Task: estimate the optB86b-vdW result for a (001)-oriented AlCoTi surface (Cmcm) (10.0 Å film) (remark: doubtful: it includes the strain energy of another functional's geometry).
Answer: surface formation energy 2.24 J/m2

Task: estimate the MACE-MPA-0 (machine-learned potential) result for a (010)-oriented HfN$_{2}$Zr$_{3}$ surface (Amm2) (7.6 Å film).
Answer: surface formation energy 1.93 J/m2

Task: estimate the r2SCAN+rVV10 result for MnPd2O6 (P-31m).
Answer: length of lattice vector a 5.176 Å, unit-cell parameter c 4.240 Å, mass per unit volume 6.141 g/cm³, average nearest-neighbor distance 1.939 Å and average distance between Pd and its 6 nearest neighbours 2.005 Å

Q: What does HSE06 give for the (11-20) surface of Rh3Zn2Sb (P-3m1) (6.5 Å film) (remark: doubtful: it includes the strain energy of another functional's geometry)?
A: The surface formation energy is 1.36 J/m2.

Q: What does PBEsol give for Se$_\text{Na}^{0}$ in AlNaSe$_{2}$ (C2/m) (48-atom cell)?
A: The total spin magnetic moment of the cell is 1 μ_B and the maximum site-projected spin moment is 0.334 μ_B.

Q: What does MACE-MPA-0 (machine-learned potential) give for a (100)-oriented FeIr$_{2}$ surface (C2/m) (14.0 Å film) (remark: not the ground state)?
A: The surface formation energy is 2.85 J/m2.

Task: estimate the r2SCAN result for Ru$_\text{V}$ (7-fold site) in S$_{4}$V$_{5}$ (I4/m) (6.67% Ru).
Answer: density of states N(E) averaged over approximately E$_{F}$ ± 0.4 eV 0.595 states/eV per atom

Task: estimate the PBEsol result for C$_{2}$Ga$_{2}$Mo$_{3}$Ti (P3m1).
Answer: cell volume per atom 13.0 A^3/atom